Calculated properties

Calculations on BaGe<sub>2</sub>LaZn<sub>2</sub> (P-3m1) (constrained to the BaLaZn<sub>2</sub>Si<sub>2</sub> lattice) with r2SCAN meta-GGA yield an electronic DOS in a window of about ±0.2 eV centered on the Fermi energy of 0.504 states/eV per atom, a polarization-averaged intraband plasma energy of 2.372 eV, an in-plane Drude plasma frequency of 2.804 eV, a Drude plasma energy ħω_p along the c axis of 1.076 eV, an orientation-averaged ρλ product of 29.00 10⁻¹⁶ Ω m² and an ab-plane ρ × λ of 21.59 10⁻¹⁶ Ω m².

With optB88-vdW, we obtain for NiPd<sub>2</sub>Sc<sub>3</sub> (P4/mmm) (-1% uniaxial strain parallel to [110]) an electronic DOS in a window of about ±0.2 eV centered on the Fermi energy of 0.645 states/eV per atom, an energy relative to the unstrained structure of 0.475 meV per atom and an axial stress under uniaxial loading (tensile positive) of -1.138 GPa.

Calculations on LiInCu4 (F-43m) with HSE06 hybrid DFT yield a lowest ω<sub>opt</sub>(Γ) (< 0 if imaginary) of 74.24 cm⁻¹.

Calculations on Au<sub>2</sub>S<sub>2</sub>Se<sub>2</sub>SiZn (C2) with r2SCAN meta-GGA yield a mean long-wavelength refractive index of 2.693.

Calculations on Ga3AlP2As2 (R3m) with DFT (PBEsol) yield a lowest ω<sub>opt</sub>(Γ) (< 0 if imaginary) of 53.56 cm⁻¹.

With DFT (PBEsol), we obtain for O<sub>4</sub>WY (Cmmm) (-1% isotropic strain within the (001) plane) an electronic DOS in a window of about ±0.2 eV centered on the Fermi energy of 0.401 states/eV per atom, an energy relative to the unstrained structure of 2.111 meV per atom and a half-trace of the in-plane stress tensor (compression negative) of -2.741 GPa.

With r2SCAN meta-GGA, we obtain for monoclinic Al2AgLiTe3Se (Cm) an atomic volume of 28.4 Å³/atom.

Calculations on Cu<sub>2</sub>Ga<sub>2</sub>ScZr (P-6m2) with PET-MAD-S 1.6 (machine-learned potential) yield a G<sub>Hill</sub> of 55.50 GPa, a VRH Young's modulus of 141.4 GPa, a c<sub>11</sub> of 183.2 GPa, a c<sub>12</sub> of 80.73 GPa, a c<sub>13</sub> of 69.76 GPa and a c<sub>33</sub> of 142.5 GPa.

Calculations on CoAl4 (I4/mmm) (+2.25% shear strain between [110] and [001]) with PET-OMat-S (machine-learned potential) yield an energy relative to the unstrained structure of 0.382 meV per atom and a σ<sub>shear</sub> of 0.405 GPa.

Calculations on NaRhTe<sub>2</sub> (P-3m1) with DFT (PBEsol) yield an enthalpy of formation of -0.58 eV per atom.

With SevenNet-0 (machine-learned potential), we obtain for Cl<sub>6</sub>LaRb<sub>3</sub> (C2/m) a G<sub>Hill</sub> of 4.77 GPa, a VRH Young's modulus of 12.98 GPa, a Poisson's ratio (Voigt–Reuss–Hill average) of 0.359, a longitudinal wave speed c<sub>L</sub> in a polycrystal of 2.870 km s⁻¹, a polycrystalline shear wave velocity of 1.346 km s⁻¹ and an elastic-constant Debye temperature T<sub>D</sub> of 133.8 K.

With DFT-LDA, we obtain for Cd4ZnGa (P4/mmm) an electronic DOS in a window of about ±0.2 eV centered on the Fermi energy of 0.322 states/eV per atom.

Calculations on BaO<sub>8</sub>V<sub>2</sub>Zr (P-3m1) with HSE06 hybrid DFT yield a calculated band gap of 4.64 eV.

With DFT (PBEsol), we obtain for Al<sub>2</sub>As<sub>3</sub>In<sub>2</sub>Sb (R3m) a lowest ω<sub>opt</sub>(Γ) (< 0 if imaginary) of 29.11 cm⁻¹.

With r2SCAN meta-GGA, we obtain for BaSrPt2Ga2 (P-3m1) a calculated band gap of 0.00 eV.

With rVV10, we obtain for Bi<sub>4</sub>S<sub>3</sub> (R-3m) an electronic DOS in a window of about ±0.4 eV centered on the Fermi energy of 0.185 states/eV per atom.

Calculations on C40 chromium disilicide with DFT-LDA yield a lowest ω<sub>opt</sub>(Γ) (< 0 if imaginary) of 211.8 cm⁻¹.

Calculations on monoclinic HfO2 (P21/c) (at 2 GPa) with r2SCAN meta-GGA yield a calculated band gap of 4.62 eV. When HfO2 (monoclinic, P21/c) at ambient pressure is measured, the band gap is 5.8 eV.

Calculations on As<sub>2</sub>LaRu<sub>2</sub> (I4/mmm) with DFT (PBEsol) (remark: without LO-TO splitting) yield a highest phonon wavenumber at q = 0 (without LO–TO splitting) of 278 cm⁻¹.

Calculations on CTaTi<sub>3</sub> (Pm-3m) with HSE06 hybrid DFT (remark: without LO-TO splitting) yield a highest phonon wavenumber at q = 0 (without LO–TO splitting) of 607 cm⁻¹.

With DD-PBE0, we obtain for AsH<sub>4</sub>P<sub>3</sub>Ra<sub>4</sub> (R3m) a calculated minimum direct band gap of 1.897 eV.

Calculations on GaO<sub>8</sub>PV<sub>2</sub> (C2/m) (constrained to the AlGaV<sub>2</sub>O<sub>8</sub> lattice) with HSE06 hybrid DFT yield a calculated band gap of 2.08 eV.

Calculations on AgHg<sub>2</sub>InSe<sub>3</sub>Te (Cm) with MS0 yield an atomic volume of 29.9 Å³/atom.

Calculations on TaB<sub>4</sub> (tantalum tetraboride) (P6<sub>3</sub>/mmc) with r2SCAN meta-GGA yield an electronic DOS in a window of about ±0.2 eV centered on the Fermi energy of 0.237 states/eV per atom, a G<sub>Hill</sub> of 167.0 GPa, a VRH Young's modulus of 414.4 GPa, a c<sub>11</sub> of 413.4 GPa, a c<sub>12</sub> of 179.0 GPa and a c<sub>13</sub> of 122.0 GPa.

Calculations on InN<sub>4</sub>Sc<sub>2</sub>Y (P4mm) with DFT (PBEsol) yield an elastic-constant Debye temperature T<sub>D</sub> of 645.2 K.

Calculations on MoSSe<sub>3</sub>Sn (P3m1) (at 1.5 GPa) with TM yield a calculated band gap of 0.00 eV.

With r2SCAN meta-GGA, we obtain for CaGe4O9 (C2) (+1% biaxial strain in the (010) plane) a calculated band gap of 3.90 eV.

With DFT (PBEsol), we obtain for Ag<sub>2</sub>Ca<sub>3</sub>Pd (P4/mmm) a c<sub>44</sub> of 25.93 GPa, a polarization-averaged intraband plasma energy of 5.425 eV, an in-plane Drude plasma frequency of 5.496 eV, a Drude plasma energy ħω_p along the c axis of 5.279 eV, an orientation-averaged ρλ product of 12.63 10⁻¹⁶ Ω m² and an ab-plane ρ × λ of 12.17 10⁻¹⁶ Ω m².

With r2SCAN meta-GGA, we obtain for AgCo<sub>2</sub>Zr<sub>2</sub> (Immm) (constrained to the Zr<sub>2</sub>Co<sub>2</sub>Cu lattice) (remark: without LO-TO splitting) a highest phonon wavenumber at q = 0 (without LO–TO splitting) of 327 cm⁻¹.

With r2SCAN meta-GGA, we obtain for RhRuSi<sub>2</sub>Sr (I-4m2) a (ρλ)_c of 12.19 10⁻¹⁶ Ω m².

With r2SCAN meta-GGA, we obtain for SrAg5 (F-43m) (on the lattice of LaAg5) an electronic DOS in a window of about ±0.2 eV centered on the Fermi energy of 0.472 states/eV per atom, a polarization-averaged intraband plasma energy of 4.897 eV and an orientation-averaged ρλ product of 15.75 10⁻¹⁶ Ω m².

Calculations on CuAlS<sub>2</sub> (copper aluminum sulfide) (C2) with DFT (PBEsol) yield a bulk modulus B<sub>0</sub> of 31 GPa. When CuAlS2 (chalcopyrite, I-42d) is measured, the bulk modulus is 94 GPa.